[r2SCAN] underdense amorphous InGaZnO4 of density 4.75 g/cm³, In atom (neighbours O at 2.07, 2.10, 2.10 and 2.44 Å; H at 1.80 Å; nearest metal Ga at 3.05 Å; 1.8 Å from the defect) at interstitial H (charge -1; as H on metal; nearest metals In at 1.8 Å, Ga at 3.0 Å, Ga at 3.0 Å, In at 3.0 Å and Zn at 3.1 Å) (remark: not checked against measurements; a learned potential made the glass; usually not the lowest form at this charge; without the cell's charged background, about 0.2 eV higher per unit of positive charge; with the core hole its sign may differ): initial-state In 1s binding energy relative to the average for indium in the defect-free film = -0.43 eV, In 1s BE shift (initial state only, same atom, defective minus pristine) = -0.82 eV
[HSE06-D3(BJ)//r2SCAN+rVV10 with a CCSD(T) cluster correction] SiO2(0001) (α-quartz, 9.7 geminal SiOH/nm²), etch step (*O)2SiF2 + PF3(g) → (*O)SiF3 + *OPF2 (PF3 breaking the Si-O back bond), cell area 1.44 nm² (remark: not checked against measurements): binding energy of the reactant to the surface (negative if bound) = -0.22 eV, E_rxn (product minus isolated reactants) = 1.76 eV